First-principles data

According to HSE06-D3(BJ)//r2SCAN+rVV10, the ligand transfer F* + SiBr(CH3)3 → Br* + SiF(CH3)3, which hands Br to a top La atom (originally bonded to 9 F) on LaF<sub>3</sub> surface with (0001) orientation (1.33 nm² cell) (remark: not checked against measurements) has a ΔE<sub>min</sub> of the bound states found relative to the separated reactants of -1.60 eV and a reaction energy from the strongest-bound state located to the separated products of 0.87 eV.
At the HSE06 level, an F-decorated regular C-C bond near the interface of SiO<sub>2</sub> on polar 4H-SiC faces, model 4 (1.1 Å into the 4H-SiC from interface 1, the Si face, (0001), of 4H-SiC against SiO2) (remark: one site in one model; the passivant doesn't stay bonded at the defect; the defect moves or rebonds away from this site; not checked against measurements) shows a detachment energy of fluorine as a free atom, with the charge state staying at 0 of 1.72 eV and an energy gained on binding a free F atom with the Fermi level at the top of the 4H-SiC valence band of 3.32 eV.
According to optB88-vdW//rev-vdW-DF2, the reaction Co(tmeda)(C2H5)Cl* → Co(tmeda)(C2H4)Cl* + H* on Co(0001) (tmeda: tetramethylethylenediamine) (remark: this method puts whole depositions too far uphill; a bond is so stretched that an adsorbate may be little more than its pieces) has a surface reaction energy ΔE, each adsorbate in its own cell of -0.50 eV.
According to DD-PBE0 on r2SCAN geometries, an Sb atom dissolved interstitially in amorphous SiBCN with 8% H content (charge +3, Fermi level at mid-gap, mean over cells' lowest sites) (remark: not checked against measurements; the glass is a bond-switching model; the guest binds to a flaw of the glass in some cells; the glass settled further in some cells) has a solution energy relative to a free Sb atom of 0.44 eV.
At the HSE06 level, Ga on Al's site next to a vacancy of Al in α-Al2O3 in R-3c (charge 0, spin 3/2, about C1 symmetry, nucleus: O with 3 Al at 1.87 to 1.94 Å, 3.23 Å from the atom with the most spin) (remark: a state with opposed spins is lower; the ground state is unsure) shows a ¹⁷O HFC principal value A<sub>ii</sub> (lowest in magnitude) of 24.3 MHz, a ¹⁷O HFC principal value A<sub>ii</sub> (second largest in magnitude) of 24.4 MHz, a largest-magnitude principal value of the ¹⁷O hyperfine tensor of -97.5 MHz and a core-polarization contribution to the ¹⁷O isotropic hyperfine coupling constant of 34.0 MHz.
According to HSE06 ΔSCF on r2SCAN+rVV10 geometries, an N atom (in H3N2; bonded to H and N, and to Ga of the surface; accepting an H bond from O) of the adsorbed product of the step OH* + N2H4 → NHNH2* + H2O on hydroxylated β-Ga<sub>2</sub>O<sub>3</sub>(010) at a terminal OH coverage of 5.8 nm⁻² and a bridging OH coverage of 5.8 nm⁻² (coverage 0.73 per nm²) (remark: its lab check passed, but had no case like this; the product may have lower forms) has a binding energy E<sub>b</sub> of the nitrogen 1s level with respect to the vacuum level of the surface without adsorbates (calibrated to one measured line) of 403.72 eV.
According to r2SCAN+rVV10, the etch step (*O)3SiF + HF(g) + NH3(g) → (*O)2SiF2 + *OH + NH3(g) (HF breaking the Si-O back bond, with NH3 as the proton's relay) on non-crystalline SiO<sub>2</sub> with free OH at an areal density of 1.4 nm⁻² (at the Si that starts bonded to F at 1.58, O at 1.63, O at 1.63 and O at 1.65 Å, whose 1.65 Å bond breaks, 1.45 nm² cell) (remark: one patch of a glass that a learned potential made; one site of one small amorphous model; the saddle covers only a later part of the step; the surface is metastable, as it has a lower form; charges from the smooth valence density) has a Bader charge of the reacting Si atom at the transition state of 3.25 e, a Bader charge of the reacting O atom at the transition state of -1.52 e, a Bader charge of the reacting F atom at the transition state of -0.86 e and a Bader charge of the reacting N atom at the transition state of -1.34 e.
At the r2SCAN ΔSCF on r2SCAN+rVV10 geometries level, an N atom (in C6H7N; bonded to 2 H and C, and to Zn of the surface; donating an H bond to S) of reacted aniline (bonded to the surface, from which H2S came loose) on zinc-blende ZnS(110) with one H<sub>2</sub>S per top-layer Zn, one third dissociated to SH + H (coverage 0.82 per nm²) (remark: its lab check passed, but had no case like this; the surface is metastable, as it has a lower form; other products may be lower) shows a binding energy E<sub>b</sub> of the nitrogen 1s level with respect to the vacuum level of the surface without adsorbates (calibrated to one measured line) of 404.74 eV.
At the rev-vdW-DF2 level, the reaction Al(N(CH3)2)(Cp)* → Al(N(CH3)2)* + (Cp)* on Al-terminated D023-ZrAl3(110) (remark: this method missed its lab check) shows an activation energy (E<sub>a</sub>) relative to the adsorbed reactant state of 0.54 eV.
At the r2SCAN level, an O atom (bonded to 1 In and 2 Ga; 2.62 Å from the defect) at an O vacancy holding one H (charge -1; as H on metal; the missing O was bonded to 2 In and 2 Ga; nearest metals Ga at 1.7 Å, Ga at 1.9 Å, In at 2.9 Å, In at 3.4 Å and In at 3.4 Å) in amorphous phase of In-Ga-Zn-O with 3:2:1 cation stoichiometry (remark: not checked against measurements; a learned potential made the glass; it may ionize in a larger cell; metals trap two of the electrons, and in HSE06 such forms are almost never as stable as charge +1; includes a lasting rearrangement of the glass; without the cell's charged background, about 0.2 eV higher per unit of positive charge; with the core hole its sign may differ) shows an O 1s binding energy shift in the initial-state approximation, relative to the O mean in the pristine film of 0.01 eV and an initial-state oxygen 1s core-electron binding energy minus that of the same atom without the defect of 0.05 eV.
At the r2SCAN+rVV10 with HSE06 band edges level, Fe<sub>Al</sub> in cubic Al<sub>4</sub>Sb<sub>3</sub>As in P-43m (an ordered alloy) (remark: such peaks were too low in GaN; this method missed its lab check on levels) shows a vertical emission energy for radiative hole capture by the -1 state of 0.76 eV.
At the HSE06 level, an interface-adjacent O vacancy for o-Hf<sub>0.5</sub>Zr<sub>0.5</sub>O<sub>2</sub>(100) on a-Al<sub>2</sub>O<sub>3</sub> (3.9 Å into the amorphous Al2O3 from interface 2, at a site bonded to 3 Al, Fermi level at the VBM of orthorhombic Hf0.5Zr0.5O2, against O2 molecules) (remark: one site in one model; a nearby site is lower; a lower state of another sort isn't counted; includes a wider rearrangement of the stack; not converged with the cell's size; a lower structure may be missing; not checked against measurements) shows a ΔE<sub>f</sub>, charge state +2 of -2.16 eV.